Simulation summary

## rhombohedral copper rhodium fluoride CuRhF6 [R-3], neutral antisite rhodium on the copper sublattice (Rh(Cu)), cell size N_atoms = 32
hybrid DFT (HSE06) results
calculated widest gap near the Fermi level: 2.001 eV
calculated gap between filled and empty levels: 0.874 eV
net spin moment of the cell: 6 μB
largest spin moment on one atom: 1.106 μB

## monoclinic HPbSeBr [C2/m]
GAM results
calculated widest gap near the Fermi level: 1.703 eV
calculated gap between filled and empty levels: 1.703 eV

## orthorhombic HfSiC2 [Pmc2_1], neutral vacancy on the silicon sublattice (V(Si)), cell size N_atoms = 32
revTPSS results
calculated widest gap near the Fermi level: 0.505 eV
calculated gap between filled and empty levels: 0.505 eV

## trigonal strontium tin selenide SrSn2Se3 [P-3m1], arsenic at the selenium position (As(Se)) (next to 6 Sn), site fraction 1/12
DFT (r2SCAN) results
remark: doubtful: the moment doesn't fit the electron count, so bands are partly filled on this k-mesh
calculated widest gap near the Fermi level: 0.320 eV
calculated gap between filled and empty levels: 0.000 eV

## RbK2I3 [P-3m1], neutral Rb-on-K antisite, 24-atom cell
HISS results
calculated widest gap near the Fermi level: 5.291 eV
calculated gap between filled and empty levels: 5.291 eV

## Ga8Al8ON15 [R3m]
SCAN+rVV10 results
calculated widest gap near the Fermi level: 2.473 eV
calculated gap between filled and empty levels: 0.000 eV

## rhombohedral yttrium scandium aluminum nitride YSc2AlN4 [R-3m], neutral antisite scandium on the yttrium sublattice (Sc(Y)), cell size N_atoms = 32
ωB97X results
calculated widest gap near the Fermi level: 5.726 eV
calculated gap between filled and empty levels: 5.726 eV

## SnSi5C6 [P-4m2], Sb substituting for Sn, 1 in 4
hybrid DFT (HSE06) results
calculated widest gap near the Fermi level: 1.815 eV
calculated gap between filled and empty levels: 0.000 eV

## triclinic KHTe [P1], selenium at the tellurium position (Se(Te)) (3-fold site), 16.7% Se substitution
hybrid DFT (HSE06) results
calculated widest gap near the Fermi level: 1.047 eV
calculated gap between filled and empty levels: 1.047 eV

## trigonal indium gallium aluminum nitride In3Ga4AlN8 [P3m1], neutral vacancy on the gallium sublattice (V(Ga)) (site 4 of 4), cell size N_atoms = 48
r2SCAN50 results
remark: doubtful
calculated widest gap near the Fermi level: 2.428 eV
calculated gap between filled and empty levels: 2.428 eV

## MgCd3HgTe5 [R3m]
DFT (r2SCAN) results
calculated widest gap near the Fermi level: 0.733 eV
calculated gap between filled and empty levels: 0.733 eV

## rhombohedral Al6N5As [R3]
HISS results
calculated widest gap near the Fermi level: 3.970 eV
calculated gap between filled and empty levels: 3.970 eV

## Mg2Cd2SeTe3 [C2]
DSH results
calculated widest gap near the Fermi level: 2.457 eV
calculated gap between filled and empty levels: 2.457 eV

## KNa2SbCl6 [R3], Cd substituting for Na (site 1 of 2), 1 in 8
HISS results
calculated widest gap near the Fermi level: 3.924 eV
calculated gap between filled and empty levels: 0.000 eV
net spin moment of the cell: 1 μB
largest spin moment on one atom: 0.124 μB

## tetragonal indium gallium aluminum arsenide In3Ga2Al2As7 [I-4m2], mercury at the aluminum position (Hg(Al)), site fraction 1/4
hybrid DFT (HSE06) results
calculated widest gap near the Fermi level: 0.702 eV
calculated gap between filled and empty levels: 0.000 eV

## orthorhombic perovskite ZnGeO3, phosphorus at the oxygen position (P(O)) (4-fold site), site fraction 1/24
OFR2 results
calculated widest gap near the Fermi level: 0.595 eV
calculated gap between filled and empty levels: 0.595 eV

## monoclinic SnGe4SSe4 [Cm], neutral vacancy on the selenium sublattice (V(Se)) (site 4 of 4), cell size N_atoms = 30
HISS results
calculated widest gap near the Fermi level: 0.528 eV
calculated gap between filled and empty levels: 0.528 eV

## tetragonal copper thallium aluminum selenide Cu2TlAlSe4 [I-4], zinc at the aluminum position (Zn(Al)), site fraction 1/4
hybrid DFT (HSE06) results
calculated widest gap near the Fermi level: 0.617 eV
calculated gap between filled and empty levels: 0.000 eV

## tetragonal Cd2GeSe4 [I-42m], neutral vacancy on the selenium sublattice (V(Se)), cell size N_atoms = 35
hybrid DFT (HSE06) results
calculated widest gap near the Fermi level: 2.203 eV
calculated gap between filled and empty levels: 2.203 eV

## Cd3ZnSe2Te2 [R3m], S substituting for Se (site 1 of 2), 1 in 8
HISS results
calculated widest gap near the Fermi level: 1.412 eV
calculated gap between filled and empty levels: 1.412 eV

## stibnite (Sb2S3), selenium at the antimony position (Se(Sb)) (5-fold site), site fraction 1/16
hybrid DFT (HSE06) results
calculated widest gap near the Fermi level: 0.600 eV
calculated gap between filled and empty levels: 0.000 eV
experiment: undoped Sb2S3 (antimonite, Pnma): band gap = 1.7 eV

## trigonal barium chromium oxide Ba5Cr5O14 [P-3m1]
HSE12 results
remark: not the ground state; doubtful
calculated widest gap near the Fermi level: 2.179 eV

## rhombohedral radium strontium sulfide RaSrS2 [R-3m]
DFT-PBEsol results
calculated widest gap near the Fermi level: 2.167 eV
calculated gap between filled and empty levels: 2.167 eV

## tetragonal Be2SnSiAs4 [I-4], bismuth at the arsenic position (Bi(As)), 12.5% Bi substitution
DSH results
calculated widest gap near the Fermi level: 0.948 eV
calculated gap between filled and empty levels: 0.948 eV